Simulation summary

According to r2SCAN+rVV10, Y2Se3 (space group #71) has a density of 4.77 g/cm³ and a cohesive energy of 5.54 eV/atom. Experimentally, Y2Se3 (Fddd) has a density of 5.13 g/cm³.
At the PBE level, Sc2WB6 (space group #166) shows a density of 6.73 g/cm³, a cohesive energy of 6.83 eV/atom and a states at Fermi level of 0.09 per eV per atom.
According to PBE, Na3ScCl6 (space group #14) has a density of 2.20 g/cm³, an energy above competing phases of 14 meV/atom and a cohesive energy of 3.57 eV/atom.
At the r2SCAN level, ZrZn2 (space group #194) shows a density of 7.19 g/cm³, a cohesive energy of 3.23 eV/atom and a states at Fermi level of 0.259 per eV per atom. In the lab, ZrZn2 (cubic, Fd-3m) shows a density of 7.16 g/cm³.